DFT results

Br-substituted rutile GeO<sub>2</sub>(110) (initially bare, 1.9 O/nm² replaced, 2 Br per O), in-plane supercell area: 1.07 nm2; r2SCAN+rVV10 (remark: sensitive to the slab's thickness); mean Bader charge of added Br bonded to 1 Ge -0.45 e; average Br-Ge distance for added Br with 1 bonded Ge neighbors 2.331 Å
initially bare Si(111), with adatoms and rest atoms (2×2), after adsorbing 1.3 Cl per nm², 1.53 nm² cell; r2SCAN+rVV10; mean Bader charge of added Cl bonded to 1 Si -0.78 e; average Cl-Si distance for added Cl with 1 bonded Si neighbors 2.087 Å
N-adsorbed Nb(110) (θ = 13.0 N/nm², initially adsorbate-free surface), in-plane supercell area: 0.92 nm2; r2SCAN+rVV10 (remark: a rebuilt layer, which a real surface needn't reach); average net charge from Bader analysis per added N atom coordinated by 6 Nb and located over 0.6 Å lower than at least one of them -1.74 e; d<sub>avg</sub>(N–Nb) for introduced N bound to 6 Nb (the highest of them more than 0.6 Å above that N) 2.163 Å
initially bare tetragonal SrTiO3(001), SrO-ended, after adsorbing 7.4 HF per nm², 1.21 nm² cell; r2SCAN+rVV10 (remark: a rebuilt layer, which a real surface needn't reach); mean Bader charge of added F bonded to 2 Sr -0.84 e; average F-Sr distance for added F with 2 bonded Sr neighbors 2.410 Å
Br-adsorbed Ir(100) (θ = 3.4 Br/nm², initially adsorbate-free surface), in-plane supercell area: 1.18 nm2; r2SCAN+rVV10; mean Bader charge of added Br bonded to 2 Ir -0.26 e; average Br-Ir distance for added Br with 2 bonded Ir neighbors 2.512 Å
S-adsorbed Rh(111) (θ = 16.1 S/nm², initially adsorbate-free surface), in-plane supercell area: 0.75 nm2; r2SCAN+rVV10 (remark: a rebuilt layer, which a real surface needn't reach; r2SCAN+rVV10's magnetism here may be an artefact); mean Bader charge of added S bonded to 4 Rh -0.37 e; average S-Rh distance for added S with 4 bonded Rh neighbors 2.340 Å
initially bare hexagonal La2O3(0001), after adsorbing 11.6 HF per nm², 1.20 nm² cell; r2SCAN+rVV10 (remark: a rebuilt layer, which a real surface needn't reach); average net charge from Bader analysis per added F atom coordinated by 4 La and located over 0.6 Å lower than at least one of them -0.83 e; d<sub>avg</sub>(F–La) for introduced F bound to 4 La (the highest of them more than 0.6 Å above that F) 2.506 Å
initially bare Co(0001), after adsorbing 9.5 Cl per nm², 0.63 nm² cell; r2SCAN+rVV10; mean QTAIM charge of added chlorine bonded to 3 neighbouring Co in an fcc hollow -0.52 e; average Cl-Co bond length for added Cl at an fcc hollow site bonded to 3 Co 2.343 Å
I-adsorbed Ru(0001) (θ = 11.9 I/nm², initially adsorbate-free surface), in-plane supercell area: 0.76 nm2; r2SCAN+rVV10 (remark: a rebuilt layer, which a real surface needn't reach); average net charge from Bader analysis per added I atom coordinated by 2 Ru and located over 0.6 Å lower than at least one of them -0.14 e; d<sub>avg</sub>(I–Ru) for introduced I bound to 2 Ru (the highest of them more than 0.6 Å above that I) 2.684 Å
GaN(10-10), with one OH on each top Ga and one H on each top N, after replacing 6.1 OH per nm² by F, 0.99 nm² cell; r2SCAN+rVV10; mean Bader charge of added F bonded to 1 Ga -0.75 e; average F-Ga distance for added F with 1 bonded Ga neighbors 1.767 Å
hydroxylated α-Al2O3(1-102), with 4.1 terminal OH and 4.1 bridging OH per nm², after adsorbing 0.8 HF per nm², in-plane supercell area: 1.22 nm2; r2SCAN+rVV10 (remark: the starting surface has a lower form); mean Bader charge of added H bonded to 1 O 0.66 e; average H-O distance for added H with 1 bonded O neighbors 1.008 Å
cubic TaN(100), initially unterminated, after 10.4 N/nm² were exchanged for 2 O each, in-plane supercell area: 0.77 nm2; r2SCAN+rVV10 (remark: a rebuilt layer, which a real surface needn't reach; r2SCAN+rVV10's magnetism here may be an artefact; the slab may be too thin; the starting surface has a lower form); mean Bader charge of added O bonded to 2 Ta -1.16 e; average O-Ta distance for added O with 2 bonded Ta neighbors 1.929 Å